DFT results

formula & symmetry & system & functional & remark & result \\
\hline
Si on Hf's site in a stack of amorphous HfO2 between Ti3AlC(001) electrodes & - & 3.2 Å from the electrode's outer plane at interface 1, in the amorphous HfO2, at a site bonded to 1 Al + 5 O, 7.2×10¹³ per cm² & HSE06 & one site in one model; another form of the defect shifts it differently; run without spin; only its sign was checked against measurements & shift of the electron barrier (positive if the effective work function rises) -0.30 eV \\
elementary step TaBr5* + AlCl2* → TaBr4* + AlBrCl2* on Al-terminated Al3Ta(110) & - & - & harmonic transition-state theory on r²SCAN+rVV10//rev-vdW-DF2 & the same calculation in rev-vdW-DF2 missed its lab check on barriers; further bonds break past the saddle & log10 of the forward rate constant in s⁻¹ (200 °C, per site at unit coverages) 10.9; log10 of the forward rate constant in s⁻¹ (300 °C, per site at unit coverages) 11.2; log10 of the forward rate constant in s⁻¹ (400 °C, per site at unit coverages) 11.3; log10 of the backward rate constant in s⁻¹ (300 °C, per site at unit coverages) -1.4 \\
bare (-111) surface of monoclinic ZrO2 & - & N atom (in C6H18HfN3; bonded to 2 C and Hf) of the adsorbed product of the step Hf(NMe2)4 → Hf(NMe2)3* + NMe2*, surface coverage 0.75 nm⁻² & r²SCAN+rVV10 & the product may have lower forms & bond length N-C 1.45 Å; bond length N-Hf 2.03 Å; height above the adsorbate-free surface's top heavy atom 2.8 Å \\
antipolar orthorhombic (Pbca) Hf0.5Zr0.5O2 with B on 6.25% of the cation sites and compensating vacancies on 1.56% of the O sites & - & stress-free, one quasi-random Hf15Zr15B2O63 cell & r²SCAN+rVV10 & not checked against measurements & shortest edge of the pseudocubic cell 5.045 Å; middle edge of the pseudocubic cell 5.047 Å; longest edge of the pseudocubic cell 5.223 Å \\
near-surface diffusion of atomic F into the Cu(111) slab & - & θ_F = 2.0 atoms/nm², lowest surface minimum → lowest subsurface minimum ≤ 2.15 Å deep & rev-vdW-DF2 + harmonic transition-state theory & not checked against measurements & log10 of the rate constant in s⁻¹ (200 °C) -16.0; log10 of the rate constant in s⁻¹ (300 °C) -11.0; log10 of the rate constant in s⁻¹ (400 °C) -7.6 \\
zinc blende indium monophosphide & #216 & Ru_In defect, charge state +1, free-carrier scattering neglected, defect concentration 1 × 10²⁰ cm⁻³ & PBEsol (partly with r²SCAN force constants) + T-matrix and Boltzmann transport & the same calculation in r2SCAN missed its lab check on dopants that give free carriers; the defect's scattering is probably a little low; from a small supercell, whose images affect the defect strongly & lattice thermal conductivity at 300 K (free paths limited by boundaries to 20 nm) 3.55 W/(m K); lattice thermal conductivity at 300 K (free paths limited by boundaries to 100 nm) 7.68 W/(m K); lattice thermal conductivity at 300 K (free paths limited by boundaries to 1000 nm) 16.2 W/(m K) \\
free-electron attachment to vapor-phase SnF4(OH2) releasing one fluorine atom and leaving SnF3(OH2)⁻ as a loosely bound adduct of its fragments & - & - & r²SCAN-D4//ωB97X-D3(BJ) & not checked against measurements & thermochemical threshold energy at 0 K 0.65 eV \\
pristine m-WO3(001) & - & ordered monolayer of the thiol C11H22S (R-SH → RS* + H*, R = undec-10-enyl, H* on a surface anion), packing density 3.69 molecules/nm², 2 per supercell & rev-vdW-DF2 & not checked against measurements; protons moved, so the layer isn't quite the equation's product & reaction energy per molecule (from the uncoated surface and the gas, negative if favourable) -1.71 eV; reaction energy per area (from the uncoated surface and the gas, negative if favourable) -6.3 eV/nm² \\
Al0.67Sc0.33N in the flat-layer P6_3/mmc-type hexagonal structure (planarity imposed), with Mg on 8.33% and Hf on 8.33% of cation sites & - & fully relaxed Al24Sc16Hf4Mg4N48 supercell, one special quasi-random structure & r²SCAN+rVV10 & - & volume per cation site 22.93 Å³; c/a ratio 1.248 \\
one substitutional aluminum atom on the titanium sublattice 0.6 Å beneath the Si/Ti-terminated (131) facet of TiSi2 in the C54 structure & - & lattice parameters a < b < c & RPBE on rescaled rev-vdW-DF2 geometries & the same calculation in rev-vdW-DF2 missed its lab check on pure metals & substitution energy (Al taken from solid Al, Ti returned to solid Ti) 1.99 eV; segregation energy (from the like site 4.6 Å deep, negative if this site is favored) -0.59 eV \\
amorphous In-Ga mixed oxide with a molar In-to-Ga ratio of 1:1 & - & O atom (neighbours Ga at 2.01 Å (which has 5 O), In at 2.19 Å (5 O), In at 2.21 Å (6 O), Ga at 2.31 Å (4 O); 2.3 Å from the defect) at an O vacancy holding one H (charge +1; as H on metal; the missing O was bonded to 3 In and 1 Ga; nearest metals Ga at 1.8 Å, In at 2.3 Å, In at 2.4 Å, Ga at 3.2 Å and In at 3.3 Å) & HSE06 on r²SCAN geometries & such values missed their lab check; a learned potential made the glass & quadrupole coupling C_Q of ¹⁷O 3.51 MHz; field-gradient asymmetry η 0.83 \\
additional La atom dissolved in a-SiC:H (42% H) & - & εF = Eg/2, referenced to the VBM & r2SCAN & not checked against measurements; the glass is a bond-switching model & most stable charge state 1 e \\